[transition-state theory on HSE06-D3(BJ)//r2SCAN+rVV10] methylated amorphous SiO2 with 2.8 × 10¹⁴ Si-CH3/cm² and 1.4 × 10¹⁴ OH/cm² (SiOCH model), reaction O-H* + Ru(tmm)(CO)3 → O-Ru(CO)3(tmm·H)* (Ru(tmm)(CO)3 = tricarbonyl(trimethylenemethane)ruthenium) at a full inhibitor layer of (dimethylamino)dimethyl(octyl)silane (bound by SiMe2(nOct)(NMe2) + H* → SiC10H23* + C2H7N; 0.7 per nm²), 1.45 nm² cell, gas at 10 Pa (remark: not checked against measurements; one patch of a glass that a learned potential made; the product can fall back, so it assumes a further step that takes 1 s; the slab may have a lower form; with estimated vibrations): log10 of the site-normalized net reaction rate in s⁻¹ at 150 °C, with competing channels neglected = -31.9, log10 of the site-normalized net reaction rate in s⁻¹ at 250 °C, with competing channels neglected = -28.4, log10 of the site-normalized net reaction rate in s⁻¹ at 350 °C, with competing channels neglected = -26.1